First-principles data

Task: estimate the DFT-PBE result for the (010) surface of WMo (space group Cmmm) (4.5 Å film).
Answer: mean nearest-neighbour distance 2.596 angstrom, slab thickness d between the centres of the outermost atoms 2.174 angstrom and shortest interatomic distance d_min 2.508 angstrom

Task: estimate the DFT-PBE result for Hf₃Si₃N₈ (space group R3).
Answer: unit-cell parameter a 9.270 angstrom and unit-cell parameter c 6.731 angstrom

Task: estimate the DFT (LDA) result for the (001) facet of B20 manganese monosilicide (6.8-Å-thick slab).
Answer: calculated band-gap energy 0.00 eV
As measured, bulk MnSi (P213) has a band gap of 0 eV (a metal, no gap).

Task: estimate the DFT-PBEsol result for the (100) surface of Hf4CN2 (space group I-4m2) (4.5 Å film).
Answer: surface energy σ 1.84 J m⁻²

Q: What does PET-OMAD-S (machine-learned potential) give for the (100) facet of bismuth oxyselenide (space group I4/mmm) (5.8-Å-thick slab)?
A: The surface energy σ is 0.89 J m⁻².

Q: What does DFT-r2SCAN give for the As_P defect in a sheet of PbPTe₃ (1 out of 6)?
A: The electron affinity χ is 4.24 eV.

Task: estimate the DFT-r2SCAN result for the (100) facet of CoNi₂Si₆ (space group Immm) (7.6-Å-thick slab).
Answer: vacuum work function 5.00 eV

Task: estimate the DFT-PBE result for CoPtAuCu (space group Pmm2).
Answer: electronic DOS in a window of about ±0.2 eV centered on the Fermi energy 0.905 states/eV per atom, Fermi velocity averaged over the Fermi surface 2.840 10⁵ m/s, spin polarization around the Fermi energy -69.76 % and maximum local spin moment 1.972 Bohr magnetons

Q: What does DFT-PBE give for KAgGeF₆ (space group F4̄3m)?
A: The calculated widest band gap in the vicinity of the Fermi level is 2.238 eV and the calculated E_gap (HOMO-LUMO) is 2.238 eV.

Q: What does DFT-PBE give for MgCdZn₂O₄ (space group Pm)?
A: The hole effective mass (harmonic mean over directions) is 0.525 mₑ, the isotropic shear modulus μ (Hill approximation) is 34.16 GPa, the Hill-averaged Young's modulus is 93.15 GPa, the highest zone-center phonon frequency of the computed cell is 525.5 cm⁻¹ and the MgZnO₂–CdZnO₂ mixing energy (Pmc21 endmembers as reference) is 19.42 meV atom⁻¹.

Q: What does DFT (LDA) give for NbTiS₄ (space group P6̄m2)?
A: The electronic DOS in a window of about ±0.4 eV centered on the Fermi energy is 0.594 states/eV per atom.

Task: estimate the DFT-PBEsol result for the (101̄0) facet of SiGe₅C₆ (space group P31m) (4.8-Å-thick slab).
Answer: ionisation energy 4.84 eV

Task: estimate the PET-OMat-S+D3(BJ) (machine-learned potential) result for the V_Se× defect (site 1 of 2) in Hf₃S₄Se₂ (space group P3m1) (supercell size: 36 atoms, reference: pure elements).
Answer: formation enthalpy 3.42 eV

Q: What does PBEsol+D3(BJ) give for H₅AsP₂O₁₀ (space group P1̄) (remark: doubtful: it includes the strain energy of another functional's geometry)?
A: The H₅As₃O₁₀–H₅P₃O₁₀ mixing energy (P1̄ endmembers as reference) is -42.16 meV atom⁻¹.

Task: estimate the DFT-PBE result for the Cr_Ni defect in Ni₂AlO₄ (space group I4₁/amd) (1 out of 8) (remark: not the ground state).
Answer: total spin magnetic moment of the cell 0.934 Bohr magnetons

Q: What does PBEsol+D3(BJ) give for Zn₄Te₂SeS (space group P4̄2m)?
A: The hole effective mass (harmonic mean over directions) is 0.222 mₑ, the isotropic shear modulus μ (Hill approximation) is 22.93 GPa, the Hill-averaged Young's modulus is 60.80 GPa, the highest zone-center phonon frequency of the computed cell is 291.7 cm⁻¹, the Zn₄Te₃Se–Zn₄SeS₃ mixing energy (P4̄3m endmembers as reference) is 29.06 meV atom⁻¹ and the Poisson's ratio (Hill) is 0.326.

Task: estimate the PBE+D3(BJ) result for a 2D form of Ga₄Te₂SeS (remark: doubtful: it includes the strain energy of another functional's geometry).
Answer: E_form -0.38 eV/atom

Task: estimate the DFT-PBEsol result for Ta₂Mo₂AsP₃ (space group Cm).
Answer: shortest interatomic distance d_min 2.454 angstrom

Task: estimate the DFT-PBE result for the (11-20) surface of HgZnS2 (space group R3m) (6.0 Å film).
Answer: electron affinity χ 4.36 eV

Q: What does DFT-PBE give for the (112̄0) facet of NaBiSSe (space group R3m) (6.1-Å-thick slab) (remark: doubtful: it includes the strain energy of another functional's geometry)?
A: The surface energy σ is 0.54 J m⁻².

Q: What does MACE-MPA-0+D3(BJ) (machine-learned potential) give for a neutral Ge vacancy in a sheet of GeS (32-atom cell, Ge-rich)?
A: The formation enthalpy is 0.82 eV.

Task: estimate the r2SCAN+rVV10 result for the Se_Pt× defect in TaPtSe₄ (space group P3̄m1) (supercell size: 24 atoms, reference: pure elements) (remark: doubtful: it includes the strain energy of another functional's geometry).
Answer: formation enthalpy 1.91 eV

Task: estimate the DFT-PBE result for the (110) facet of zincblende indium phosphide (6.3-Å-thick slab).
Answer: calculated Eg (direct) 1.152 eV
As measured, bulk InP (zincblende, F-43m) has a band gap of 1.34 eV (300 K, direct).

Q: What does DFT-r2SCAN give for BiRuO₃ (space group R3c)?
A: The electronic DOS in a window of about ±0.2 eV centered on the Fermi energy is 0.638 states/eV per atom.